[r2SCAN+D3(BJ)] HfZr2S3Se3 (R3), sheet, 2 layers (remark: doubtful): ionization potential = 6.21 eV
[DFT-LDA] triclinic RbBi2Br7 (P-1, #2), (010) surface, 9.1 Å slab (remark: doubtful: it includes the strain energy of another functional's geometry): surface energy = 0.17 J/m²
[HSE06 hybrid DFT] AgCuAl2S4 (I-42m), (100) surface, 10.6 Å film: computed band gap = 1.78 eV
[HSE06 hybrid DFT] tetragonal Pd7InBi2Te2 (I4/mmm, #139), neutral indium-on-tellurium antisite defect, 24-atom simulation cell: density of states within about 0.4 eV of the Fermi level = 0.309 states/eV per atom